DFT results

With r2SCAN meta-GGA, we obtain for PdGe(001)/Ge(111) contact with Ga dopant atoms on interfacial Ge sites (1.2×10¹⁴ per cm²) (remark: an idealized interface; this method failed its lab check) a Schottky barrier height for electrons of 0.22 eV and a Φ_Bp of 0.13 eV.